First-principles data

ωB97X-D3(BJ) gives gaseous CoHCl⁺ (triplet, rearranged, cation of: chlorohydridocobalt) a Co-H distance of 2.923 Å, a Co-Cl distance of 2.336 Å and a Cl-Co-H angle of 25 degrees.

ωB97X-D3(BJ) gives gaseous CoHCl2⁺ (quartet, rearranged, cation of: dichlorohydridocobalt) a Co-H distance of 2.893 Å and a shortest Co-Cl distance of 2.053 Å.

ωB97X-D3(BJ) predicts that gaseous CoH(CO) (name: carbonylhydridocobalt) has a Co-H distance of 1.591 Å, a Co-C distance of 1.843 Å and a C-Co-H angle of 180 degrees.

ωB97X-D3(BJ) gives gaseous CoHF2⁻ (quartet, anion of: difluorohydridocobalt) a Co-H distance of 1.635 Å, a Co-F distance (center to ligand) of 1.861 Å, a F-Co-F angle of 119 degrees, a smallest F-Co-H angle of 120 degrees and a largest F-Co-H angle of 121 degrees.

PBE0-D3(BJ) gives gaseous CoH(CO)4 a Co-H distance (centre to ligand) of 1.468 Å, a Co-C distance (centre to ligand) of 1.773 Å, an intrinsic atomic orbital charge on the central Co of 0.62 e and a Bader charge on the central Co of 0.55 e.

ωB97X-D3(BJ) gives gaseous CoHCl⁻ (triplet, anion of: chlorohydridocobalt) a Co-H distance of 1.596 Å, a Co-Cl distance of 2.216 Å and a Cl-Co-H angle of 180 degrees.

ωB97X-D3(BJ) gives gaseous CoHF⁺ (triplet, cation of: fluorohydridocobalt) a Co-H distance of 1.490 Å, a Co-F distance of 1.666 Å and a F-Co-H angle of 91 degrees.